Computed values

Task: estimate the r2SCAN meta-GGA result for Gd_Al in ordered Sc₀.₁₂₅Al₀.₈₇₅N (space group Cm, #8) (atomically ordered alloy, substitution at the 2a Wyckoff site, 4 neighbouring N atoms, average site–N distance 1.91 Å).
Answer: Bader charge on Gd for defect charge state q = 0 1.87 e